1. SiGe (F-43m) with Sb on 0.926% of the Ge sites (2.2×10²⁰ cm⁻³), ordered alloy, periodic array of neutral dopants, at the undoped r2SCAN lattice, no spin-orbit coupling: LAK on r2SCAN geometries (remark: not checked against measurements) band velocity renormalization v/v_undoped at the Fermi surface (corrected for Brillouin-zone folding) 0.93, spectral weight of the band crossing E_F after unfolding 95 %, site-projected band weight on Sb (Fermi surface) 2.7 %, pre-doping band weight on the replaced atom at E_F 0.5 %
2. In-site-doped InP (F-43m) with 6.1×10²⁰ Cd atoms per cm³ (3.12% of that sublattice), periodically arranged neutral impurities, cell dimensions from r2SCAN+rVV10 for the undoped crystal, no spin-orbit interaction: LAK on r2SCAN geometries (remark: not checked against measurements) band velocity renormalization v/v_undoped at the Fermi surface (corrected for Brillouin-zone folding) 0.98, spectral weight of the band crossing E_F after unfolding 91 %, site-projected band weight on Cd (Fermi surface) 3.1 %, pre-doping band weight on the replaced atom at E_F 0.8 %
3. 4H-SiC (P63mc) with Sn on 2.78% of the Si sites (1.3×10²¹ cm⁻³), periodic array of neutral dopants, site beside 4 C (hexagonal), at the undoped r2SCAN lattice, site symmetry 3m, no spin-orbit coupling: HSE06 on r2SCAN geometries (remark: not checked against measurements; another form is close in energy, and other methods may prefer it) v_doped/v_undoped (conduction band velocity, supercell folding corrected, at the filling level for one electron per dopant) 1, unfolded conduction-band spectral weight at the Fermi level expected for one electron per dopant 96 %, Sn-derived fraction of the conduction band (CB) at the nominal Fermi level for one electron per impurity 2.2 %, projected weight of the undoped conduction band on the atom to be replaced, at the level one electron per dopant would reach 1.9 %
4. InGaZnO₄ (space group R3m) with 4% Sn substitution on the In sublattice (4.9×10²⁰ cm⁻³), periodically doped crystal, Ga and Zn segregated by layer, neutral dopants, cell held at the pristine r2SCAN size and shape, no spin-orbit interaction: LAK on r2SCAN geometries (remark: not checked against measurements) band velocity renormalization v/v_undoped at the Fermi surface (corrected for Brillouin-zone folding) 0.99, spectral weight of the band crossing E_F after unfolding 99 %, site-projected band weight on Sn (Fermi surface) 1.9 %, pre-doping band weight on the replaced atom at E_F 1.1 %
5. InGaZnO₄ (space group R3m) with 6.25% Ti substitution on the Zn sublattice (7.7×10²⁰ cm⁻³), periodically doped crystal, Ga and Zn segregated by layer, neutral dopants, cell held at the pristine r2SCAN size and shape, no spin-orbit interaction: TASK on r2SCAN geometries (remark: not checked against measurements) band velocity renormalization v/v_undoped at the Fermi surface (corrected for Brillouin-zone folding) 0.84, spectral weight of the band crossing E_F after unfolding 71 %, site-projected band weight on Ti (Fermi surface) 16 %, pre-doping band weight on the replaced atom at E_F 0.5 %
6. β-Ga₂O₃:Sb (C2/m, [Sb] = 6.3×10²⁰ cm⁻³, on 1.67% of Ga sites), periodically repeated neutral dopants, site with 6 O neighbors and point symmetry m, r2SCAN lattice constants of the pristine host, no SOC: LAK on r2SCAN geometries (remark: not checked against measurements; another form is close in energy, and other methods may prefer it) v_doped/v_undoped (conduction band velocity, supercell folding corrected, at the filling level for one electron per dopant) 0.94, unfolded conduction-band spectral weight at the Fermi level expected for one electron per dopant 87 %, Sb-derived fraction of the conduction band (CB) at the nominal Fermi level for one electron per impurity 2.1 %, projected weight of the undoped conduction band on the atom to be replaced, at the level one electron per dopant would reach 0.9 %
7. P6₃mc phase of GaN with 2.08% of its gallium atoms replaced by magnesium (9.2×10²⁰ cm⁻³), periodically doped with neutral impurities, r2SCAN cell parameters from before doping, excluding SOC: r²SCAN (remark: not checked against measurements) band velocity renormalization v/v_undoped at the Fermi surface (corrected for Brillouin-zone folding) 0.93, spectral weight of the band crossing E_F after unfolding 91 %, site-projected band weight on Mg (Fermi surface) 0.5 %, pre-doping band weight on the replaced atom at E_F 0.5 %
8. Fd-3m Si with [Al_Si] = 1.5×10²¹ cm⁻³ (3.12% of lattice sites), periodically doped with neutral impurities, r2SCAN cell parameters from before doping, excluding SOC: LAK on r2SCAN geometries (remark: not checked against measurements) band velocity renormalization v/v_undoped at the Fermi surface (corrected for Brillouin-zone folding) 0.98, spectral weight of the band crossing E_F after unfolding 76 %, site-projected band weight on Al (Fermi surface) 7.2 %, pre-doping band weight on the replaced atom at E_F 3.1 %
9. heavily magnesium-doped GaAs (F-43m, 1.4×10²¹ dopant atoms/cm³ on 6.25% of the gallium sites), periodically doped with neutral impurities, r2SCAN cell parameters from before doping, excluding SOC: r²SCAN (remark: not checked against measurements) band velocity renormalization v/v_undoped at the Fermi surface (corrected for Brillouin-zone folding) 0.92, spectral weight of the band crossing E_F after unfolding 87 %, site-projected band weight on Mg (Fermi surface) 1.1 %, pre-doping band weight on the replaced atom at E_F 1.8 %
10. 2H-phase MoS₂ (P63/mmc) with 6.25% substitution of As for S (dopant density 2.3×10²¹ cm⁻³), bulk layered compound, periodic impurities in the neutral charge state, lattice vectors from r2SCAN+rVV10 before doping, SOC off: TASK on r2SCAN+rVV10 geometries (remark: not checked against measurements; the band is ill-defined at some k-points; the mass is rough, as the band is strongly mixed) band velocity renormalization v/v_undoped at the Fermi surface (corrected for Brillouin-zone folding) 0.95
11. In2O3 (Ia-3) with H on 4.17% of the O sites (1.9×10²¹ cm⁻³), periodic array of neutral dopants, at the undoped r2SCAN lattice, no spin-orbit coupling: HSE06 on r2SCAN geometries (remark: not checked against measurements) band velocity renormalization v/v_undoped at the Fermi surface (corrected for Brillouin-zone folding) 0.86, spectral weight of the band crossing E_F after unfolding 82 %, site-projected band weight on H (Fermi surface) 1.0 %, pre-doping band weight on the replaced atom at E_F 2.0 %
12. InGaZnO4 (R3m) with Al on 6.25% of the Zn sites (7.7×10²⁰ cm⁻³), crystal with Ga and Zn in separate layers, periodic array of neutral dopants, at the undoped r2SCAN lattice, no spin-orbit coupling: TASK on r2SCAN geometries (remark: not checked against measurements) band velocity renormalization v/v_undoped at the Fermi surface (corrected for Brillouin-zone folding) 1, spectral weight of the band crossing E_F after unfolding 99 %, site-projected band weight on Al (Fermi surface) 0.2 %, pre-doping band weight on the replaced atom at E_F 0.5 %
13. B-substituted 4H-SiC (P63mc, 6.25% of Si atoms replaced, dopant density 3.0×10²¹ cm⁻³), r2SCAN cell dimensions of the dopant-free crystal, periodic neutral dopants, h site 4-fold coordinated by C, local point group 3m, spin-orbit effects excluded: r²SCAN (remark: not checked against measurements; another form is close in energy, and other methods may prefer it) band velocity renormalization v/v_undoped at the Fermi surface (corrected for Brillouin-zone folding) 0.98, spectral weight of the band crossing E_F after unfolding 82 %, site-projected band weight on B (Fermi surface) 4.1 %, pre-doping band weight on the replaced atom at E_F 1.7 %
14. 2H-WSe2 (P63/mmc) with Ta on 12.5% of the W sites (2.0×10²¹ cm⁻³), bulk layered crystal, periodic array of neutral dopants, at the undoped r2SCAN+rVV10 lattice, no spin-orbit coupling: LAK on r2SCAN+rVV10 geometries (remark: not checked against measurements) band velocity renormalization v/v_undoped at the Fermi surface (corrected for Brillouin-zone folding) 0.98, spectral weight of the band crossing E_F after unfolding 86 %, site-projected band weight on Ta (Fermi surface) 12 %, pre-doping band weight on the replaced atom at E_F 9.4 %
15. 3C-SiC crystal (F-43m) with 1.8×10²¹ bismuth atoms per cubic centimeter incorporated on 3.7% of its carbon sites, periodically doped with neutral impurities, r2SCAN cell parameters from before doping, excluding SOC: LAK on r2SCAN geometries (remark: not checked against measurements; the mass is rough, as the band is strongly mixed) band velocity renormalization v/v_undoped at the Fermi surface (corrected for Brillouin-zone folding) 1.04
16. As-site-doped GaAs (F-43m) with 3.4×10²⁰ Ge atoms per cm³ (1.56% of that sublattice), periodically doped with neutral impurities, r2SCAN cell parameters from before doping, excluding SOC: LAK on r2SCAN geometries (remark: not checked against measurements) band velocity renormalization v/v_undoped at the Fermi surface (corrected for Brillouin-zone folding) 0.96, spectral weight of the band crossing E_F after unfolding 86 %, site-projected band weight on Ge (Fermi surface) 6.0 %, pre-doping band weight on the replaced atom at E_F 1.1 %
17. Ga-site-doped GaAs (F-43m) with 8.1×10²⁰ Si atoms per cm³ (3.7% of that sublattice), periodically doped with neutral impurities, r2SCAN cell parameters from before doping, excluding SOC: LAK on r2SCAN geometries (remark: not checked against measurements) band velocity renormalization v/v_undoped at the Fermi surface (corrected for Brillouin-zone folding) 0.99, spectral weight of the band crossing E_F after unfolding 79 %, site-projected band weight on Si (Fermi surface) 8.8 %, pre-doping band weight on the replaced atom at E_F 2.3 %
18. InGaZnO₄ (space group R3m) with 1.56% H substitution on the O sublattice (7.7×10²⁰ cm⁻³), crystal with Ga and Zn in separate layers, periodic array of neutral dopants, site beside 1 Ga and 3 Zn, at the undoped r2SCAN lattice, no spin-orbit coupling: TASK on r2SCAN geometries (remark: not checked against measurements) band velocity renormalization v/v_undoped at the Fermi surface (corrected for Brillouin-zone folding) 0.91, spectral weight of the band crossing E_F after unfolding 94 %, site-projected band weight on H (Fermi surface) 0.3 %, pre-doping band weight on the replaced atom at E_F 0.7 %
19. 4H-SiC:Te (P63mc, 1.56% of Si sites, [Te] = 7.6×10²⁰ cm⁻³), r2SCAN cell dimensions of the dopant-free crystal, periodic neutral dopants, h site 4-fold coordinated by C, local point group 3m, spin-orbit effects excluded: HSE06 on r2SCAN geometries (remark: not checked against measurements; another form is close in energy, and other methods may prefer it) v_doped/v_undoped (conduction band velocity, supercell folding corrected, at the filling level for one electron per dopant) 0.97, unfolded conduction-band spectral weight at the Fermi level expected for one electron per dopant 79 %, Te-derived fraction of the conduction band (CB) at the nominal Fermi level for one electron per impurity 4.7 %, projected weight of the undoped conduction band on the atom to be replaced, at the level one electron per dopant would reach 1.1 %
20. c-Si (Fd-3m) at a substitutional C doping level of 9.2×10²⁰ cm⁻³ (atomic fraction 1.85%), periodically doped with neutral impurities, r2SCAN cell parameters from before doping, excluding SOC: LAK on r2SCAN geometries (remark: not checked against measurements) v_doped/v_undoped (conduction band velocity, supercell folding corrected, at the filling level for one electron per dopant) 0.94, unfolded conduction-band spectral weight at the Fermi level expected for one electron per dopant 91 %, C-derived fraction of the conduction band (CB) at the nominal Fermi level for one electron per impurity 3.5 %, projected weight of the undoped conduction band on the atom to be replaced, at the level one electron per dopant would reach 1.9 %
21. SnO2 (P42/mnm) with Ti on 4.17% of the Sn sites (1.1×10²¹ cm⁻³), periodic array of neutral dopants, at the undoped r2SCAN lattice, no spin-orbit coupling: r²SCAN (remark: not checked against measurements) v_doped/v_undoped (conduction band velocity, supercell folding corrected, at the filling level for one electron per dopant) 0.94, unfolded conduction-band spectral weight at the Fermi level expected for one electron per dopant 95 %, Ti-derived fraction of the conduction band (CB) at the nominal Fermi level for one electron per impurity 1.2 %, projected weight of the undoped conduction band on the atom to be replaced, at the level one electron per dopant would reach 2.2 %
22. Ge-site-doped SiGe (F-43m) with 7.3×10²⁰ Sn atoms per cm³ (3.12% of that sublattice), ordered alloy, neutral dopants in a periodic supercell, undoped r2SCAN lattice parameters, without SOC: TASK on r2SCAN geometries (remark: not checked against measurements) v_doped/v_undoped (conduction band velocity, supercell folding corrected, at the filling level for one electron per dopant) 1, unfolded conduction-band spectral weight at the Fermi level expected for one electron per dopant 98 %, Sn-derived fraction of the conduction band (CB) at the nominal Fermi level for one electron per impurity 1.7 %, projected weight of the undoped conduction band on the atom to be replaced, at the level one electron per dopant would reach 1.6 %
23. heavily doped InGaZnO₄ (R3m) in which 3.1×10²¹ tin atoms per cm³ replace 25% of the indium atoms, periodically doped crystal, Ga and Zn segregated by layer, neutral dopants, cell held at the pristine r2SCAN size and shape, no spin-orbit interaction: r²SCAN (remark: not checked against measurements) band velocity renormalization v/v_undoped at the Fermi surface (corrected for Brillouin-zone folding) 1, spectral weight of the band crossing E_F after unfolding 94 %, site-projected band weight on Sn (Fermi surface) 9.2 %, pre-doping band weight on the replaced atom at E_F 6.0 %
24. 2H-phase MoSe₂ (P63/mmc) with 6.25% substitution of As for Se (dopant density 2.0×10²¹ cm⁻³), bulk layered compound, periodic impurities in the neutral charge state, lattice vectors from r2SCAN+rVV10 before doping, SOC off: LAK on r2SCAN+rVV10 geometries (remark: not checked against measurements) band velocity renormalization v/v_undoped at the Fermi surface (corrected for Brillouin-zone folding) 0.93, spectral weight of the band crossing E_F after unfolding 80 %, site-projected band weight on As (Fermi surface) 3.5 %, pre-doping band weight on the replaced atom at E_F 1.6 %